First-principles data

Co-site Sn at the Σ11 symmetric tilt grain boundary with (113) boundary plane and [11̄0] tilt axis in fluorite CoSi₂, one impurity atom per 0.94 nm² | PBEsol (remark: not checked against measurements) | minimum segregation energy over all sites, relative to a substitutional site in bulk CoSi₂ (negative if bound) -0.80 eV
rhodium aluminide (RhAl) in Pm3̄m, indium diffusion via vacancies, Rh-substitutional, in a pair with V_Rh, rich limits at Δμi = 0 or zero vacancy formation energy, whichever is reached first, without other compounds | r2SCAN (remark: this method missed its lab check; may not be converged with the cell's size; an upper bound; diffusion in real samples may be far faster) | Ea for diffusion, equilibrium cv, Rh-rich 5.00 eV | Ea for diffusion, equilibrium cv, Al-rich 3.22 eV
otherwise adsorbate-free Si₀.₅Ge₀.₅(001) 2×1 surface, epitaxially strained to Si (−2.0%), reaction GeH2* → GeH* + H* (decomposition of an adsorbed fragment; the group's H moves to a surface Si atom that is two bonds from its site) bridging the two atoms of one dimer (Si and Si), 2.36 nm² supercell | RPBE//r²SCAN+rVV10 (remark: not checked against measurements; one random arrangement of the alloy; the path was followed in a higher electronic state) | reaction energy (ΔE_rxn) -0.27 eV
Al2SbAs in P-4m2, Zr on Al's site, an ordered alloy | HSE06 (remark: this method missed its lab check on levels) | zero-phonon energy for hole capture at a centre of charge 0 0.93 eV | relaxation energy E_rel (hole capture, initial charge 0) 0.15 eV | ⟨ħω⟩ (h⁺ capture, initial q = 0) 28 meV | lower limit on the Huang–Rhys factor for hole capture by a center of charge 0 5.5 | classical barrier for nonradiative hole capture in charge state 0 1.00 eV | PL band maximum ħω_max for radiative capture of a VBM hole in charge state 0 0.78 eV
bare α-Al2O3(1-102), Br atom (bonded to Al of the surface; accepting an H bond from O) of reacted HBr (split into Br (on Al) and H (on O)), coverage 0.82 per nm² | r²SCAN on r²SCAN+rVV10 geometries (remark: other products may be lower) | ground-state partial charge on Br from Bader analysis -0.78 e | Bader charge on Br in the core-hole state, including the charge of the hole 0.04 e | adsorbate's uptake of Bader electrons in response to core ionisation (overstates the charge transfer) 0.18
alpha-quartz silica, aluminum–potassium defect pair (Al_Si–Kᵢ), ground-state configuration in each charge state | DD-r²SCAN (remark: depends on the cell's size; not checked against measurements) | pressure coefficient of the energy separation from the VBM up to the (+1/0) level 12 meV/GPa | pressure coefficient of the (+1/0) transition level relative to the conduction band, as depth below the CBM 117 meV/GPa
nitrided SiO2 on the polar faces of 4H-SiC, Si atom (bonded to 3 O at 1.60 to 1.62 Å and 1 N at 1.86 Å; 2.4 Å from the defect's centre; 2.6 Å into the amorphous SiO2 from the interface at the Si face (0001) of 4H-SiC) at interstitial H (charge +1; 1.4 Å into the amorphous SiO2 from the interface at the Si face (0001) of 4H-SiC) in a stack | HSE06 ΔSCF (remark: atoms' shifts narrowly missed their lab check; one small model of the interface; the frozen core made Si's shifts 12% too large in test molecules; includes this model's interface dipole) | Si 2p BE shift (reference: mean peak position inside defect-free 4H-SiC) 3.36 eV
ZrO₂ in the polar orthorhombic phase (space group Pca2_1, No. 29) with uncompensated V_O on 3.12% of O sites, (001) orientation, -2% equibiaxial strain, Zr₃₂O₆₂ simulation cell, homogeneous switching through the tetragonal (T) phase | r²SCAN+rVV10 | V‡ per cation site 33.01 Å³ | computed band-gap energy (at the transition state) 1.4 eV
freestanding ZrO₂ membrane with (110) faces and 6 cation layers, derived from the tetragonal P42/nmc polymorph, hkl for a 3.6 × 3.6 × 5.2 Å cell, surface substitution of 1 × (2 N for 3 O) per 26 Å² cell per side | HSE06 on r²SCAN+rVV10 geometries (remark: not checked against measurements; it may have no barrier to the lower form; only metastable; the k-mesh can miss a band edge) | ionization energy averaged over both surfaces 7.37 eV | mean of the top- and bottom-surface EAs 3.37 eV | computed band-gap energy (counting any surface states) 4.0 eV
gaseous AsH2(OMe), name: methoxyarsine | G0W0@ωB97X-D3(BJ)//ωB97X-D3(BJ) | binding energy of occupied level 7 counted down from the HOMO, degenerate levels counted once 15.9 eV
adsorbate-free Ta (110) facet, surface Ta atom (bonded to 10 Ta, and to C and O of the adsorbate; 0.1 Å above the adsorbate-free surface's top heavy atom; one of 3 alike) beside reacted CO2 (split into CO (on Ta) and O (on Ta)), areal coverage of 0.81 per square nanometer | r²SCAN+rVV10 (remark: other products may be lower) | min. Ta-Ta bond distance 2.82 Å | largest bond length d(Ta–Ta) 3.39 Å | surface–adsorbate Ta–C bond length 2.21 Å | surface–adsorbate Ta–O bond length 2.30 Å
an adatom of N on free-standing monolayer 1T-SnSe2 | HSE06 (remark: the same atoms are lower as another defect; such values missed their lab check) | (+/0) donor level above the valence band 0.50 eV | (+/0) donor level below the conduction band 1.02 eV | Fermi-level position of the +1/0 charge-state transition, with the vacuum level as zero -6.08 eV
gas-phase ion-pair formation e⁻ + NbF5(SMe2) → NbF4(SMe2)⁺ + F⁻ + e⁻ | PBE0-D3(BJ)//ωB97X-D3(BJ) (remark: not checked against measurements) | thermodynamic threshold (T = 0 K) 9.00 eV
amorphous In-Zn oxide (In:Zn = 1:5), O atom (of a hydroxyl; neighbours Zn at 1.99 Å (which has 5 O), Zn at 2.03 Å (4 O), In at 2.57 Å (4 O); H at 0.994 Å; 0.99 Å from the defect) at interstitial H (charge -1; as a hydroxyl; nearest metals Zn at 2.4 Å, Zn at 2.4 Å, Zn at 2.7 Å, Zn at 2.7 Å and Zn at 3.0 Å) | HSE06 ΔSCF on r²SCAN geometries (remark: a learned potential made the glass; it may ionize in a larger cell; metals trap two of the electrons, and in HSE06 such forms are almost never as stable as charge +1; includes a lasting rearrangement of the glass; without the cell's charged background, about 0.2 eV higher per unit of positive charge) | ΔEB(O 1s) with respect to the pristine-film O average 0.64 eV
C substituting for Si at the coincidence interface of C54 TiSi2(001) with Ru(0001), one solute atom per 0.79 nm², matched at 1:3 surface cells, rotated by 29.9°, Ru strained by 2% and 1.4%, with a the shortest axis and c the longest | RPBE (remark: the same calculation in r2SCAN missed its lab check; an idealized interface, with no sites tried inside the Ru; may depend strongly on the coverage; the conductor would break within itself first) | solute-induced change in the work of separation per solute atom in the Rice-Wang model, solute on the Ru side after fracture (negative = embrittling) -1.95 eV
W2C in P-31m, In on C's site, the lowest of the inequivalent sites, rich limits set by the pure elements or spontaneous vacancies, ignoring other compounds | r2SCAN (remark: not checked against measurements) | heat of solution of bulk indium at the W-rich limit 7.31 eV | heat of solution of bulk indium at the C-rich limit 7.39 eV